DFT results

When KScTe4 (space group P4/nbm, #125) is calculated with PET-OMat-S (machine-learned potential), the shear modulus (VRH average) is 16.17 GPa, the modulus of elasticity (Hill average) is 40.62 GPa, the C11 is 62.48 GPa, the C12 is 33.71 GPa, the C13 is 11.18 GPa and the C33 is 34.36 GPa. When BeGa2Te4 (space group I-4, #82) ((001) plane strained biaxially by -1%) is calculated with PBEsol+D3(BJ), the hole effective mass (harmonic mean over directions) is 0.226 mₑ. We ran DFT (r2SCAN) on Rb2SbSeCl5 (space group I4mm, #107) and found that its formation enthalpy is -1.37 eV atom⁻¹. When HgBe2Te3 (space group Imm2, #44) is calculated with DFT (r2SCAN), the lowest q = 0 optical phonon frequency ν_opt (minus sign if imaginary) is 38.68 cm⁻¹. When RuW3Ni2Ag2Al8 (space group Fmmm, #69) is calculated with r²SCAN+rVV10, the volume is 14.2 Å³/atom. We ran mBEEF on Fe2Pd3Ni3 (space group Pmmm, #47) (-3% biaxial (001) strain at constant perpendicular cell length) and found that its theoretical energy gap is 0.00 eV. When Sc4CoRu3C8 (space group I-42m, #121) (under 1.5 GPa pressure) is calculated with DFT (r2SCAN), the volume is 11.1 Å³/atom. When Sc2Cu2Ga (space group P4/mbm, #127) (uniaxial [110] strain of +2.4%) is calculated with DFT (r2SCAN), the theoretical energy gap is 0.00 eV.